First-principles data

Within r²SCAN+rVV10, ML SnTe (structure type: SnS) (at +2% biaxial strain, uniform polarization reversal at fixed lattice) (remark: not checked against measurements) is found to have a transition barrier between opposite polarization states of 22.68 meV per 4-atom cell.